Simulation summary

With TASK, we obtain for oxygen vacancy near the a-La2O3/a-SiO2 interface (3.3 Å into the amorphous SiO2 from interface 2, at a site bonded to 2 Si) (remark: one site in one model; a nearby site is lower; a lower state of another sort isn't counted; the same calculation in HSE06 missed its lab check) an Et − Ev (+2/0), a-La2O3 of 0.56 eV.